First-principles data

At the r²SCAN+rVV10 level, Ge1 Mg1 Mn1 (space group P4/nmm, no. 129) shows a net magnetization of 1.16 Bohr magnetons per atom. According to PBEsol+D3, Cd3 Hg3 S4 Se2 (space group P3m1, no. 156) has a calculated energy gap of 0.00 eV. At the WC level, Ga4 N6 Sc1 Y1 (space group P3m1, no. 156) shows a formation enthalpy of -0.81 eV/atom. According to PBEsol, c-BP (-2% uniaxial strain along [110]) has an energy difference ΔE with respect to the unstrained lattice of 5.765 meV per atom and a stress along the uniaxial loading direction (positive for tension) of -8.072 GPa. At the PBEsol level, Al1 As3 Ga2 (space group P3m1, no. 156) shows a calculated energy gap of 0.72 eV. According to PET-OMAD-S (machine-learned potential), O3 Pd4 S1 (space group I-42m, no. 121) has a V/N of 13.6 Å³ per atom. According to r2SCAN, B4 Nb1 Ti1 (space group Pmmm, no. 47) (1 + 1 superlattice) has a density ρ of 5.736 g/cm^3, a mean nearest-neighbour (NN) spacing of 1.969 Å, an a of 3.069 Å, a unit cell dimension b of 3.264 Å, a lattice parameter c of 5.319 Å and an avg. distance from Ti to its 12 NNs of 2.398 Å. According to r²SCAN+rVV10, Mo2RhS2Se4 (space group P3m1) (remark: without LO-TO splitting) has a highest Γ-point phonon frequency of 353 1/cm. At the PET-MAD-S 1.6 (machine-learned potential) level, As1 In6 P1 Sb4 (space group C2, no. 5) shows a longitudinal sound velocity vl (polycrystalline) of 3.741 km s⁻¹, a transverse elastic wave velocity in the polycrystal of 2.004 km s⁻¹ and a θD from the mean sound velocity of 209.7 K. According to PBEsol, Ca3 S1 Se2 (space group Immm, no. 71) has a directionally averaged hole effective mass (harmonic mean) of 0.434 m_e, a G_VRH of 36.81 GPa, an E_Hill of 90.24 GPa, a ν_VRH of 0.226 and a longitudinal sound velocity vl (polycrystalline) of 5.431 km s⁻¹. According to PBEsol, Cs1 Ge1 Se3 (space group P-1, no. 2) has a directionally averaged hole effective mass (harmonic mean) of 1.266 m_e, a G_VRH of 7.56 GPa, an E_Hill of 19.26 GPa, a ν_VRH of 0.274 and a longitudinal sound velocity vl (polycrystalline) of 2.320 km s⁻¹. According to LDA+SOC, L10 AuCu (-2% uniaxial strain along [100]) has a DOS near EF (about ±0.2 eV) of 0.269 states/eV per atom and a Fermi velocity averaged over the Fermi surface of 10.32 10⁵ m/s.